Calculated properties

Ti<sub>4</sub>InN<sub>2</sub>S (#187)
functional: HSEsol
bulk modulus B<sub>0</sub>: 178 GPa

CaTlO<sub>3</sub> (#221)
functional: MACE-MPA-0 (machine-learned potential)
bulk modulus B<sub>0</sub>: 96 GPa

B2 HfRu (#221)
functional: r2SCAN meta-GGA
bulk modulus B<sub>0</sub>: 212 GPa

In<sub>5</sub>P<sub>4</sub>As (#166)
functional: MACE-MPA-0 (machine-learned potential)
bulk modulus B<sub>0</sub>: 76 GPa

RbV<sub>2</sub>S<sub>2</sub>O (#123)
functional: r2SCAN meta-GGA
bulk modulus B<sub>0</sub>: 60 GPa

Cu3BrI2 (Imm2)
functional: r2SCAN meta-GGA
bulk modulus B<sub>0</sub>: 45 GPa

Ru<sub>2</sub>NiSnSi<sub>2</sub> (#123), at the lattice parameters of Ru<sub>2</sub>NiGeSi<sub>2</sub>
functional: DFT (PBEsol)
remark: doubtful: a control may not isolate what it is meant to, or may not be quite as described
bulk modulus B<sub>0</sub>: 305 GPa

WPt<sub>7</sub> (#225)
functional: MACE-MPA-0 (machine-learned potential)
bulk modulus B<sub>0</sub>: 275 GPa

Cd<sub>3</sub>PCl<sub>3</sub> (#6), at the lattice parameters of Cd<sub>3</sub>AsCl<sub>3</sub>
functional: DFT (PBEsol)
bulk modulus B<sub>0</sub>: 17 GPa

WGe<sub>2</sub> (#180)
functional: DFT (PBEsol)
bulk modulus B<sub>0</sub>: 190 GPa

Cd<sub>2</sub>Sn<sub>2</sub>STe<sub>3</sub> (#47)
functional: PET-OMAD-S (machine-learned potential)
bulk modulus B<sub>0</sub>: 50 GPa

NbB<sub>3</sub> (#166)
functional: PET-OMat-S (machine-learned potential)
bulk modulus B<sub>0</sub>: 252 GPa